neutral C atom interacting with a neutral Rb atom in vacuum, lowest state found, referenced to the free atoms by scalar-relativistic CCSD(T) (remark: not checked against measurements) => V(r = 0.125 Å) 10427.9 eV, V(r = 0.15 Å) 7516.5 eV, V(r = 0.2 Å) 4342.2 eV, V(r = 0.25 Å) 2803.2 eV, V(r = 0.3 Å) 1916.4 eV, V(r = 0.35 Å) 1323.8 eV
neutral Ti atom interacting with a neutral In atom in vacuum, lowest state found, referenced to the free atoms by scalar-relativistic PBE0 (remark: not checked against measurements) => V(r = 0.25 Å) 11015.2 eV, V(r = 0.3 Å) 7161.4 eV, V(r = 0.35 Å) 4821.2 eV, V(r = 0.4 Å) 3376.0 eV, V(r = 0.45 Å) 2440.3 eV, V(r = 0.5 Å) 1815.1 eV
neutral Mg atom interacting with a neutral Lu atom in vacuum, lowest state found, referenced to the free atoms by scalar-relativistic LDA (remark: not checked against measurements) => V(r = 1.2 Å) 46.88 eV, V(r = 1.3 Å) 32.03 eV, V(r = 1.4 Å) 22.06 eV, V(r = 1.5 Å) 15.51 eV, V(r = 1.6 Å) 11.13 eV, V(r = 1.8 Å) 5.970 eV
neutral Y atom interacting with a neutral W atom in vacuum, lowest state found, referenced to the free atoms by scalar-relativistic ωB97M-V (remark: not checked against measurements) => V(r = 0.8 Å) 594.5 eV, V(r = 0.9 Å) 362.4 eV, V(r = 1 Å) 223.4 eV
neutral Re atom interacting with a neutral Bi atom in vacuum, lowest state found, referenced to the free atoms by scalar-relativistic ωB97M-V (remark: not checked against measurements; lacks spin-orbit coupling, which matters here) => V(r = 2 Å) 3.346 eV, V(r = 2.2 Å) 0.082 eV, V(r = 2.4 Å) -0.976 eV
an isolated pair of neutral Zn and Pt atoms, lowest electronic state found, relative to the separate atoms by scalar-relativistic LDA (remark: not checked against measurements) => V(r = 0.8 Å) 462.9 eV, V(r = 0.9 Å) 279.0 eV
an isolated pair of neutral Be and Te atoms, lowest electronic state found, relative to the separate atoms by scalar-relativistic CCSD(T) (remark: not checked against measurements) => V(r = 0.9 Å) 67.74 eV, V(r = 1 Å) 44.94 eV, V(r = 1.1 Å) 30.21 eV, V(r = 1.2 Å) 20.10 eV, V(r = 1.3 Å) 12.89 eV, V(r = 1.4 Å) 7.708 eV
neutral C atom interacting with a neutral Tl atom in vacuum, lowest state found, referenced to the free atoms by scalar-relativistic Hartree-Fock (remark: not checked against measurements; lacks spin-orbit coupling, which matters here) => V(r = 0.8 Å) 155.6 eV, V(r = 0.9 Å) 96.47 eV, V(r = 1 Å) 61.40 eV, V(r = 1.1 Å) 39.72 eV, V(r = 1.2 Å) 25.91 eV, V(r = 1.3 Å) 16.96 eV
neutral Zn atom interacting with a neutral Rh atom in vacuum, lowest state found, referenced to the free atoms by scalar-relativistic PBE0 (remark: not checked against measurements) => V(r = 2.2 Å) -0.846 eV
neutral Mg atom interacting with a neutral Rh atom in vacuum, lowest state found, referenced to the free atoms by scalar-relativistic MP2 (remark: not checked against measurements) => V(r = 1.1 Å) 56.12 eV, V(r = 1.2 Å) 35.13 eV, V(r = 1.3 Å) 22.05 eV, V(r = 1.4 Å) 13.81 eV, V(r = 1.5 Å) 8.562 eV, V(r = 1.6 Å) 4.892 eV
neutral Ne atom interacting with a neutral Os atom in vacuum, lowest state found, referenced to the free atoms by scalar-relativistic PBE0 (remark: not checked against measurements; lacks spin-orbit coupling, which matters here) => V(r = 0.9 Å) 128.0 eV, V(r = 1 Å) 81.13 eV, V(r = 1.1 Å) 51.40 eV, V(r = 1.2 Å) 32.57 eV, V(r = 1.3 Å) 20.82 eV, V(r = 1.4 Å) 13.60 eV
neutral Mg atom interacting with a neutral P atom in vacuum, lowest state found, referenced to the free atoms by scalar-relativistic Hartree-Fock (remark: not checked against measurements) => V(r = 0.4 Å) 877.7 eV, V(r = 0.45 Å) 678.6 eV, V(r = 0.5 Å) 527.4 eV, V(r = 0.6 Å) 298.0 eV, V(r = 0.7 Å) 175.7 eV, V(r = 0.8 Å) 109.6 eV
free pair of neutral copper atoms, lowest state found, referenced to the free atoms by scalar-relativistic r2SCAN (remark: not checked against measurements) => V(r = 0.6 Å) 686.6 eV, V(r = 0.7 Å) 406.6 eV, V(r = 0.8 Å) 243.3 eV, V(r = 0.9 Å) 145.0 eV, V(r = 1 Å) 87.56 eV, V(r = 1.1 Å) 53.26 eV
neutral Sn atom interacting with a neutral Pt atom in vacuum, lowest state found, referenced to the free atoms by scalar-relativistic MP2 (remark: not checked against measurements; lacks spin-orbit coupling, which matters here) => V(r = 1.8 Å) 2.764 eV, V(r = 2 Å) -2.989 eV, V(r = 2.2 Å) -4.806 eV
neutral P atom interacting with a neutral Mo atom in vacuum, lowest state found, referenced to the free atoms by scalar-relativistic r2SCAN (remark: not checked against measurements) => V(r = 1.8 Å) -1.279 eV, V(r = 2 Å) -2.899 eV
neutral Al atom interacting with a neutral Cl atom in vacuum, lowest state found, referenced to the free atoms by scalar-relativistic MP2 (remark: not checked against measurements) => V(r = 0.125 Å) 11140.4 eV, V(r = 0.15 Å) 8161.1 eV, V(r = 0.2 Å) 4739.1 eV, V(r = 0.25 Å) 2978.2 eV, V(r = 0.3 Å) 2006.8 eV, V(r = 0.35 Å) 1438.6 eV
neutral Ti atom interacting with a neutral Re atom in vacuum, lowest state found, referenced to the free atoms by scalar-relativistic r2SCAN (remark: not checked against measurements; r2SCAN's free Ti atom has a configuration that isn't the lowest in CCSD(T); lacks spin-orbit coupling, which matters here) => V(r = 1.6 Å) 0.110 eV, V(r = 1.8 Å) -2.831 eV, V(r = 2 Å) -3.271 eV
an isolated pair of neutral Mn and Hg atoms, lowest electronic state found, relative to the separate atoms by scalar-relativistic CCSD(T) (remark: not checked against measurements) => V(r = 2 Å) 3.940 eV, V(r = 2.2 Å) 1.864 eV, V(r = 2.4 Å) 0.866 eV, V(r = 2.6 Å) 0.388 eV, V(r = 2.8 Å) 0.166 eV
neutral K atom interacting with a neutral Ag atom in vacuum, lowest state found, referenced to the free atoms by scalar-relativistic CCSD(T) (remark: not checked against measurements) => V(r = 2.2 Å) -0.109 eV, V(r = 2.4 Å) -0.935 eV
neutral Mo atom interacting with a neutral Cd atom in vacuum, lowest state found, referenced to the free atoms by scalar-relativistic MP2 (remark: not checked against measurements) => V(r = 0.4 Å) 5556.4 eV, V(r = 0.45 Å) 3952.1 eV, V(r = 0.5 Å) 2911.4 eV, V(r = 0.6 Å) 1674.1 eV, V(r = 0.7 Å) 984.1 eV, V(r = 0.8 Å) 576.4 eV
neutral Mn atom interacting with a neutral Bi atom in vacuum, lowest state found, referenced to the free atoms by scalar-relativistic CCSD(T) (remark: not checked against measurements; lacks spin-orbit coupling, which matters here) => V(r = 1 Å) 200.6 eV, V(r = 1.1 Å) 133.2 eV, V(r = 1.2 Å) 88.78 eV, V(r = 1.4 Å) 39.39 eV, V(r = 1.5 Å) 26.07 eV, V(r = 1.6 Å) 17.31 eV
an isolated pair of neutral Si and I atoms, lowest electronic state found, relative to the separate atoms by scalar-relativistic ωB97M-V (remark: not checked against measurements) => V(r = 1.2 Å) 63.34 eV, V(r = 1.3 Å) 43.46 eV, V(r = 1.4 Å) 29.10 eV, V(r = 1.5 Å) 18.75 eV, V(r = 1.6 Å) 11.40 eV, V(r = 1.8 Å) 2.747 eV
an isolated pair of neutral F and Si atoms, lowest electronic state found, relative to the separate atoms by scalar-relativistic Hartree-Fock (remark: not checked against measurements) => V(r = 1.4 Å) -3.484 eV
neutral Mo atom interacting with a neutral Sn atom in vacuum, lowest state found, referenced to the free atoms by scalar-relativistic PBE0 (remark: not checked against measurements) => V(r = 0.35 Å) 8303.9 eV, V(r = 0.4 Å) 5692.7 eV, V(r = 0.45 Å) 4071.3 eV, V(r = 0.5 Å) 3018.1 eV, V(r = 0.6 Å) 1735.6 eV, V(r = 0.7 Å) 1010.2 eV